Relaxed structures from a DFT study of interstitial Na at the Lomer edge dislocation in C (Fd-3m)

They can include metastable forms and reference structures, such as a clean host or a free molecule. Learned potentials proposed many of the starting structures, and made any amorphous part.

The host after the guest has left (C560), relaxed in r2SCAN:
560
Lattice="12.608 -12.6352 -1.2587 12.6073 12.6352 1.2585 0 0 10.0687" pbc="T T T"
C 12.624 -11.264 -0.007
C 13.99 -10.375 -0.003
C 11.486 -10.323 -0.007
C 12.908 -7.664 0.001
C 15.44 -7.693 0.008
C 7.974 -7.574 -0.002
C 10.435 -7.632 -0.003
C 11.683 -6.759 0
C 14.183 -6.772 0.006
C 16.737 -6.795 0.013
C 9.22 -6.744 -0.001
C 5.483 -4.234 -0.002
C 7.96 -4.234 0
C 10.391 -4.134 0.002
C 12.851 -4.07 0.007
C 15.393 -4.034 0.013
C 18.001 -3.994 0.009
C 20.633 -3.979 -0.019
C 6.722 -3.435 -0.001
C 4.315 -3.306 -0.003
C 9.129 -3.306 0.001
C 11.544 -3.19 0.005
C 14.04 -3.145 0.011
C 16.619 -3.083 0.016
C 19.315 -3.135 0.046
C 22.028 -3.076 -0.023
C 5.925 -0.848 -0.001
C 7.519 -0.848 0
C 1.002 -0.466 -0.007
C 3.506 -0.543 -0.003
C 9.938 -0.543 0.002
C 12.441 -0.466 0.007
C 14.958 -0.408 0.017
C 23.697 -0.409 -0.012
C 17.53 -0.282 0.021
C 12.485 -12.153 1.248
C 22.101 -2.179 1.231
C 19.326 -2.085 1.175
C 23.548 -1.299 1.241
C 20.926 -1.181 1.21
C 22.766 1.453 1.246
C 20.42 1.668 1.246
C 21.683 2.438 1.249
C 10.648 8.608 1.244
C 12.006 9.493 1.247
C 14.072 -9.481 1.258
C 11.572 -9.433 1.252
C 12.872 -8.558 1.257
C 15.412 -8.601 1.263
C 10.402 -8.501 1.254
C 6.722 -5.904 1.257
C 9.22 -5.897 1.258
C 11.681 -5.876 1.26
C 14.184 -5.861 1.265
C 16.743 -5.858 1.271
C 19.329 -5.85 1.261
C 5.471 -5.07 1.257
C 7.974 -5.07 1.258
C 10.43 -5.004 1.26
C 12.9 -4.967 1.264
C 15.435 -4.945 1.27
C 18.02 -4.918 1.275
C 6.723 -2.626 1.258
C 4.382 -2.439 1.256
C 9.064 -2.439 1.259
C 11.456 -2.296 1.263
C 13.961 -2.25 1.269
C 16.562 -2.183 1.271
C 5.639 -1.676 1.257
C 7.806 -1.675 1.258
C 3.324 -1.432 1.254
C 10.122 -1.432 1.261
C 12.589 -1.356 1.265
C 15.116 -1.302 1.271
C 17.741 -1.187 1.254
C 5.174 1.191 1.258
C 8.271 1.192 1.259
C 2.544 1.315 1.255
C 10.901 1.315 1.261
C 13.43 1.371 1.266
C 15.897 1.451 1.275
C 18.242 1.666 1.258
C 6.722 2.076 1.259
C 3.98 2.187 1.258
C 9.463 2.189 1.259
C 12.062 2.261 1.261
C 14.568 2.311 1.269
C 16.979 2.436 1.263
C 19.33 2.616 1.253
C 5.422 4.902 1.263
C 8.015 4.907 1.258
C 10.604 4.952 1.254
C 13.141 4.973 1.257
C 15.617 5.002 1.26
C 18.077 5.061 1.258
C 6.718 5.843 1.261
C 9.299 5.857 1.252
C 11.863 5.869 1.253
C 14.367 5.877 1.257
C 16.831 5.891 1.258
C 19.329 5.895 1.257
C 15.66 8.501 1.255
C 13.197 8.566 1.251
C 14.505 9.446 1.253
C 12.625 -11.264 2.507
C 13.99 -10.376 2.513
C 11.486 -10.324 2.503
C 12.911 -7.662 2.517
C 15.446 -7.685 2.523
C 7.975 -7.574 2.515
C 10.436 -7.632 2.514
C 11.685 -6.758 2.517
C 14.189 -6.767 2.522
C 16.751 -6.777 2.527
C 9.221 -6.744 2.515
C 5.484 -4.234 2.515
C 7.962 -4.234 2.516
C 10.394 -4.133 2.518
C 12.858 -4.069 2.523
C 15.406 -4.03 2.528
C 18.019 -3.964 2.522
C 20.662 -3.971 2.491
C 6.723 -3.435 2.516
C 4.315 -3.306 2.514
C 9.131 -3.305 2.518
C 11.55 -3.189 2.521
C 14.054 -3.145 2.526
C 16.642 -3.084 2.531
C 22.037 -3.083 2.491
C 19.347 -2.995 2.472
C 5.925 -0.848 2.516
C 7.521 -0.848 2.517
C 0.999 -0.467 2.508
C 3.506 -0.543 2.513
C 9.942 -0.543 2.519
C 12.451 -0.468 2.523
C 14.984 -0.42 2.529
C 23.689 -0.413 2.498
C 17.602 -0.318 2.53
C 21.091 -0.301 2.476
C 5.005 0.313 2.515
C 8.44 0.314 2.518
C 2.404 0.429 2.513
C 11.043 0.43 2.52
C 13.573 0.48 2.524
C 16.086 0.551 2.53
C 22.588 0.562 2.492
C 18.533 0.835 2.517
C 20.143 0.841 2.505
C 6.722 3.001 2.518
C 4.045 3.091 2.519
C 9.399 3.093 2.517
C 11.981 3.155 2.518
C 14.485 3.197 2.523
C 16.918 3.298 2.521
C 21.746 3.304 2.509
C 19.33 3.422 2.516
C 5.409 3.973 2.52
C 8.034 3.974 2.517
C 10.638 4.038 2.515
C 13.181 4.077 2.518
C 15.652 4.13 2.52
C 18.09 4.224 2.517
C 20.57 4.225 2.514
C 16.832 6.738 2.515
C 9.307 6.781 2.509
C 11.867 6.776 2.509
C 14.37 6.759 2.513
C 15.622 7.631 2.514
C 8.031 7.72 2.509
C 10.616 7.693 2.504
C 13.152 7.669 2.51
C 14.597 10.34 2.511
C 12.093 10.387 2.504
C 13.464 11.28 2.509
C 22.127 -2.174 3.743
C 19.388 -2.067 3.708
C 20.961 -1.161 3.725
C 12.49 -12.153 3.763
C 14.072 -9.48 3.773
C 11.571 -9.434 3.767
C 12.872 -8.558 3.772
C 15.414 -8.598 3.777
C 10.403 -8.501 3.771
C 6.723 -5.904 3.774
C 9.221 -5.897 3.774
C 11.683 -5.875 3.776
C 14.187 -5.859 3.781
C 16.754 -5.841 3.788
C 19.339 -5.836 3.778
C 5.472 -5.07 3.774
C 7.974 -5.069 3.774
C 10.431 -5.004 3.776
C 12.902 -4.966 3.78
C 15.442 -4.939 3.787
C 18.048 -4.879 3.794
C 6.723 -2.626 3.774
C 4.383 -2.439 3.773
C 9.065 -2.439 3.776
C 11.459 -2.296 3.779
C 13.967 -2.25 3.784
C 16.577 -2.182 3.794
C 5.64 -1.676 3.774
C 7.807 -1.675 3.775
C 3.325 -1.432 3.771
C 10.123 -1.432 3.777
C 12.593 -1.356 3.781
C 15.125 -1.303 3.788
C 23.557 -1.298 3.754
C 17.77 -1.197 3.798
C 5.174 1.191 3.775
C 8.272 1.192 3.776
C 2.545 1.315 3.772
C 10.902 1.315 3.778
C 13.435 1.367 3.781
C 15.913 1.432 3.787
C 22.769 1.454 3.752
C 18.248 1.652 3.783
C 20.426 1.671 3.768
C 6.722 2.077 3.776
C 3.98 2.187 3.775
C 9.464 2.189 3.776
C 12.064 2.26 3.777
C 14.574 2.303 3.782
C 16.985 2.427 3.783
C 21.686 2.44 3.765
C 19.332 2.611 3.776
C 5.428 4.91 3.78
C 8.019 4.909 3.775
C 10.608 4.949 3.771
C 13.143 4.972 3.773
C 15.618 5.001 3.775
C 18.078 5.06 3.775
C 6.724 5.852 3.779
C 9.308 5.852 3.769
C 11.866 5.867 3.769
C 14.369 5.876 3.773
C 16.832 5.89 3.774
C 19.33 5.895 3.774
C 15.66 8.501 3.771
C 10.657 8.605 3.758
C 13.198 8.566 3.767
C 14.505 9.446 3.769
C 12.007 9.491 3.762
C 12.627 -11.263 5.024
C 13.991 -10.375 5.029
C 11.488 -10.323 5.021
C 12.91 -7.663 5.033
C 15.445 -7.685 5.035
C 7.975 -7.573 5.031
C 10.436 -7.632 5.031
C 11.684 -6.758 5.034
C 14.187 -6.768 5.037
C 16.748 -6.778 5.039
C 9.221 -6.744 5.032
C 5.485 -4.234 5.032
C 7.962 -4.234 5.033
C 10.393 -4.134 5.035
C 12.856 -4.07 5.038
C 15.404 -4.029 5.048
C 20.703 -3.974 4.993
C 6.723 -3.435 5.033
C 4.317 -3.306 5.031
C 9.13 -3.306 5.034
C 11.547 -3.189 5.037
C 14.047 -3.144 5.043
C 22.082 -3.082 5.005
C 19.502 -2.954 4.952
C 5.926 -0.848 5.033
C 7.521 -0.848 5.034
C 1.006 -0.466 5.025
C 3.508 -0.543 5.03
C 9.94 -0.543 5.035
C 12.447 -0.468 5.039
C 14.974 -0.421 5.046
C 23.709 -0.407 5.012
C 21.187 -0.25 4.976
C 5.006 0.313 5.032
C 8.44 0.314 5.034
C 2.406 0.429 5.029
C 11.041 0.43 5.036
C 13.57 0.48 5.04
C 22.606 0.574 4.996
C 20.166 0.842 5.029
C 6.722 3.003 5.035
C 4.045 3.093 5.034
C 9.399 3.094 5.034
C 11.981 3.155 5.035
C 14.484 3.198 5.035
C 16.916 3.299 5.036
C 21.746 3.304 5.027
C 19.33 3.423 5.033
C 5.41 3.976 5.036
C 8.034 3.977 5.034
C 10.637 4.039 5.032
C 13.181 4.077 5.032
C 15.651 4.131 5.034
C 18.09 4.224 5.033
C 20.571 4.225 5.031
C 16.833 6.738 5.032
C 9.314 6.782 5.02
C 11.872 6.774 5.025
C 14.372 6.759 5.029
C 15.623 7.631 5.03
C 8.047 7.728 5.014
C 10.626 7.691 5.019
C 13.156 7.669 5.026
C 14.599 10.34 5.027
C 12.102 10.388 5.019
C 13.468 11.28 5.024
C 18.036 -3.934 5.072
C 16.635 -3.068 5.063
C 17.602 -0.342 5.084
C 16.08 0.548 5.053
C 18.538 0.816 5.054
C 19.852 -1.893 5.997
C 21.109 -1.14 6.206
C 12.493 -12.151 6.282
C 14.072 -9.481 6.289
C 11.57 -9.435 6.285
C 12.872 -8.558 6.29
C 15.413 -8.599 6.293
C 10.403 -8.501 6.288
C 6.722 -5.904 6.291
C 9.22 -5.897 6.291
C 11.68 -5.876 6.293
C 14.181 -5.862 6.297
C 16.74 -5.854 6.296
C 19.324 -5.84 6.293
C 5.471 -5.07 6.291
C 7.973 -5.07 6.292
C 10.429 -5.004 6.293
C 12.896 -4.966 6.297
C 15.429 -4.944 6.303
C 18.016 -4.911 6.309
C 6.723 -2.626 6.292
C 4.384 -2.44 6.29
C 9.061 -2.439 6.293
C 11.448 -2.296 6.296
C 13.932 -2.248 6.303
C 16.462 -2.176 6.339
C 22.215 -2.158 6.259
C 5.64 -1.676 6.291
C 7.806 -1.676 6.292
C 3.328 -1.432 6.289
C 10.118 -1.432 6.294
C 12.578 -1.357 6.298
C 15.079 -1.307 6.31
C 23.59 -1.301 6.273
C 5.174 1.192 6.291
C 8.271 1.192 6.293
C 2.546 1.315 6.289
C 10.899 1.316 6.294
C 13.427 1.371 6.296
C 15.888 1.455 6.299
C 22.774 1.458 6.27
C 18.241 1.663 6.299
C 20.423 1.668 6.288
C 6.722 2.077 6.292
C 3.981 2.188 6.291
C 9.463 2.189 6.293
C 12.062 2.261 6.294
C 14.565 2.311 6.293
C 16.977 2.436 6.294
C 21.686 2.439 6.285
C 19.331 2.613 6.292
C 5.426 4.911 6.294
C 8.017 4.913 6.292
C 10.605 4.953 6.29
C 13.142 4.973 6.291
C 15.617 5.002 6.291
C 18.077 5.061 6.291
C 6.722 5.856 6.294
C 9.301 5.861 6.287
C 11.864 5.869 6.288
C 14.368 5.877 6.29
C 16.831 5.891 6.291
C 19.33 5.896 6.29
C 15.663 8.501 6.288
C 10.676 8.605 6.273
C 13.205 8.566 6.283
C 14.51 9.446 6.286
C 12.021 9.491 6.279
C 17.584 -1.188 6.45
C 18.858 -1.957 6.956
C 12.625 -11.264 7.544
C 13.99 -10.375 7.547
C 11.486 -10.324 7.543
C 7.975 -7.573 7.548
C 10.435 -7.632 7.548
C 9.221 -6.744 7.549
C 5.484 -4.234 7.55
C 20.591 -3.949 7.547
C 4.316 -3.306 7.549
C 22.035 -3.052 7.53
C 5.925 -0.849 7.55
C 1.008 -0.465 7.543
C 3.508 -0.543 7.548
C 23.713 -0.406 7.534
C 21.168 -0.272 7.514
C 5.005 0.313 7.55
C 2.407 0.43 7.547
C 22.614 0.58 7.521
C 20.148 0.825 7.538
C 21.746 3.304 7.545
C 19.33 3.426 7.548
C 10.636 4.04 7.549
C 18.089 4.227 7.55
C 20.571 4.227 7.547
C 16.832 6.738 7.549
C 9.3 6.795 7.546
C 11.867 6.778 7.546
C 14.371 6.76 7.548
C 15.622 7.631 7.548
C 8.013 7.748 7.539
C 10.616 7.698 7.541
C 13.153 7.67 7.545
C 14.606 10.34 7.545
C 12.125 10.391 7.538
C 13.477 11.28 7.542
C 12.909 -7.663 7.551
C 15.442 -7.689 7.553
C 11.683 -6.758 7.551
C 14.184 -6.77 7.555
C 16.742 -6.787 7.558
C 7.96 -4.234 7.551
C 10.388 -4.134 7.553
C 12.842 -4.071 7.558
C 15.366 -4.04 7.573
C 17.928 -4.042 7.616
C 6.722 -3.435 7.55
C 9.127 -3.306 7.552
C 11.539 -3.19 7.555
C 19.131 -3.152 7.637
C 14.024 -3.147 7.563
C 16.563 -3.099 7.587
C 7.519 -0.848 7.551
C 9.935 -0.542 7.553
C 12.434 -0.465 7.557
C 14.937 -0.402 7.564
C 17.41 -0.218 7.602
C 8.439 0.313 7.552
C 11.037 0.43 7.554
C 13.557 0.483 7.558
C 16.029 0.597 7.565
C 18.487 0.839 7.56
C 6.721 3.003 7.551
C 4.045 3.093 7.55
C 9.398 3.095 7.551
C 11.979 3.157 7.552
C 14.481 3.202 7.554
C 16.913 3.304 7.552
C 5.409 3.975 7.552
C 8.033 3.977 7.55
C 13.179 4.079 7.551
C 15.649 4.134 7.551
C 12.489 -12.151 8.802
C 14.071 -9.481 8.808
C 11.569 -9.435 8.804
C 12.871 -8.558 8.808
C 15.412 -8.601 8.812
C 10.402 -8.502 8.805
C 6.722 -5.904 8.809
C 9.219 -5.897 8.809
C 11.678 -5.877 8.812
C 14.176 -5.866 8.819
C 16.727 -5.878 8.832
C 19.314 -5.859 8.813
C 5.471 -5.07 8.808
C 7.972 -5.07 8.809
C 10.428 -5.004 8.811
C 12.893 -4.968 8.816
C 15.419 -4.954 8.826
C 17.981 -4.957 8.842
C 6.722 -2.626 8.809
C 4.383 -2.439 8.807
C 9.06 -2.439 8.811
C 11.445 -2.295 8.815
C 13.927 -2.247 8.822
C 16.487 -2.169 8.835
C 22.149 -2.16 8.789
C 5.639 -1.676 8.809
C 7.805 -1.676 8.81
C 3.327 -1.432 8.806
C 10.116 -1.432 8.812
C 12.573 -1.355 8.817
C 15.061 -1.295 8.827
C 23.588 -1.293 8.795
C 21.173 -1.06 8.772
C 17.444 -1.039 8.839
C 5.174 1.191 8.808
C 8.27 1.192 8.81
C 2.545 1.315 8.806
C 10.898 1.316 8.812
C 13.424 1.373 8.817
C 15.88 1.465 8.826
C 22.766 1.452 8.795
C 18.235 1.673 8.811
C 20.417 1.664 8.797
C 6.722 2.077 8.809
C 3.98 2.187 8.809
C 9.462 2.189 8.81
C 12.06 2.262 8.812
C 14.561 2.316 8.82
C 16.972 2.443 8.815
C 21.681 2.436 8.799
C 19.329 2.616 8.804
C 5.423 4.905 8.811
C 8.015 4.91 8.808
C 10.604 4.953 8.806
C 13.141 4.974 8.809
C 15.616 5.003 8.81
C 18.077 5.062 8.809
C 6.718 5.848 8.81
C 9.298 5.861 8.804
C 11.862 5.87 8.805
C 14.367 5.878 8.808
C 16.83 5.891 8.808
C 19.329 5.896 8.808
C 15.661 8.501 8.806
C 10.646 8.611 8.798
C 13.199 8.566 8.803
C 14.508 9.446 8.804
C 12.013 9.496 8.799
C 21.115 -0.288 10.037
C 5.005 0.313 10.067
C 8.439 0.313 10.069
C 2.405 0.43 10.065
C 11.039 0.43 10.072
C 13.562 0.485 10.078
C 16.048 0.583 10.097
C 22.605 0.578 10.062
C 18.513 0.839 10.064
C 20.141 0.837 10.051
C 6.721 3.001 10.068
C 4.044 3.091 10.068
C 9.398 3.094 10.068
C 11.979 3.157 10.07
C 14.48 3.203 10.075
C 16.913 3.305 10.072
C 21.745 3.303 10.061
C 19.33 3.426 10.065
C 5.408 3.972 10.07
C 8.032 3.975 10.068
C 10.635 4.04 10.066
C 13.179 4.079 10.07
C 15.649 4.135 10.071
C 18.089 4.227 10.068
C 20.57 4.226 10.064
C 16.831 6.738 10.067
C 9.295 6.788 10.058
C 11.864 6.778 10.061
C 14.369 6.76 10.066
C 15.621 7.631 10.066
C 8.008 7.729 10.058
C 10.609 7.697 10.057
C 13.15 7.67 10.062
C 14.603 10.34 10.063
C 12.115 10.39 10.058
C 13.475 11.281 10.061
